Task: estimate the r²SCAN with HSE06 band edges result for In on F-terminated diamond(111) (remark: this method failed its lab check).
Answer: φBn 0.55 eV and φBp 4.74 eV